{"compound": "BaPd2Bi2", "space_group": "P4/mmm, tetragonal", "method": "SevenNet-0 (machine-learned potential)", "cell volume per atom [Å3/atom]": 29}
{"compound": "ordered AlAs0.75Sb0.25", "space_group": "Pmm2, orthorhombic", "system": "bismuth substituting for antimony, site fraction 1/4", "method": "DFT-PBEsol", "calculated maximum gap around the Fermi energy [eV]": 0.613, "calculated electronic gap between occupied and empty levels [eV]": 0.613}
{"compound": "ordered Sn0.2Si0.8C", "space_group": "Cm, monoclinic", "system": "phosphorus substituting for carbon (site 3 of 5), site fraction 1/15", "method": "DFT-PBEsol", "calculated maximum gap around the Fermi energy [eV]": 0.503, "calculated electronic gap between occupied and empty levels [eV]": 0.000}
{"compound": "Mo2S3Te", "space_group": "P3m1", "system": "Nb substituting for Mo (next to 6 S), 1 in 8", "method": "MACE-MPA-0+D3(BJ) (machine-learned potential)", "energy of substitution [eV]": -0.5}
{"compound": "MoRuNi", "space_group": "C2/m", "system": "(001) surface, 12.0 Å film", "method": "DFT (r2SCAN)", "mean NN distance [Å]": 2.517, "vertical distance between the film's topmost and bottommost nuclei [Å]": 10.18, "shortest interatomic distance [Å]": 2.458}
{"compound": "2H-molybdenum ditelluride", "system": "antimony substituting for tellurium, with 25% antimony", "experiment": "undoped MoTe2 (2H, P63/mmc): band gap 1.0 eV", "method": "DFT (LDA)", "calculated maximum gap around the Fermi energy [eV]": 0.210, "calculated electronic gap between occupied and empty levels [eV]": 0.000}
{"compound": "GeSi2N4", "space_group": "Pm", "method": "PW91+U", "calculated maximum gap around the Fermi energy [eV]": 3.718, "calculated electronic gap between occupied and empty levels [eV]": 3.718}
{"compound": "palladium diarsenide", "space_group": "I4/mmm, tetragonal", "system": "two-dimensional structure, 1-layer-thick film", "method": "LDA (VWN)", "remark": "doubtful", "DOS near EF (about ±0.2 eV) [states/eV per atom]": 0.211}
{"compound": "Co3Pt2Ni3", "space_group": "P-4m2, tetragonal", "system": "copper substituting for nickel (next to 4 Co, 4 Ni and 4 Pt), 16.7% Cu-doped, under +0.8% (001) epitaxial strain", "method": "DFT (r2SCAN)", "DOS near EF (about ±0.4 eV) [states/eV per atom]": 0.848, "spin polarisation in the vicinity of the Fermi level [%]": -65.24, "net spin magnetisation per cell [μ_B]": 16.89, "maximum atom-resolved spin moment [μ_B]": 2.043}
{"compound": "MoAg", "space_group": "P21/m, monoclinic", "method": "r2SCAN+SOC", "remark": "doubtful", "mean Fermi speed [10⁵ m/s]": 5.033}
{"compound": "Si2GeC", "space_group": "P-4m2, tetragonal", "method": "DFT (r2SCAN)", "remark": "doubtful: it includes the strain energy of another functional's geometry", "mixing energy relative to SiC and SiGe in the F-43m structure [meV atom⁻¹]": 455.5}
{"compound": "Rb4HCl3(110) surface", "space_group": "P4/mmm, tetragonal", "system": "12.9-Å-thick slab", "method": "DFT-PBEsol", "surface formation energy [J/m2]": 0.1}
{"compound": "α-quartz GeO2", "space_group": "P3221", "system": "(0001) surface, 5.7 Å film", "method": "DFT-PBE", "remark": "doubtful: it includes the strain energy of another functional's geometry", "surface formation energy [J/m2]": 1.7}
{"compound": "Ti2CrN3(010) surface", "space_group": "Immm, orthorhombic", "system": "8.4-Å-thick slab", "method": "PET-OMat-S (machine-learned potential)", "surface formation energy [J/m2]": 0.8}
{"compound": "ordered Ta0.75Nb0.25S2", "space_group": "Pmm2, orthorhombic", "system": "neutral tantalum vacancy (site 3 of 3), 24-atom simulation cell, with respect to the elemental phases", "method": "optB88-vdW", "remark": "doubtful: it includes the strain energy of another functional's geometry", "ΔEf [eV]": 5.1}
{"compound": "zinc telluride", "system": "neutral zinc-on-tellurium antisite defect, supercell of 32 atoms", "method": "DFT-PBE", "remark": "doubtful: the moment doesn't fit the electron count, so bands are partly filled on this k-mesh", "net spin magnetisation per cell [μ_B]": 1.752, "maximum atom-resolved spin moment [μ_B]": 0.161}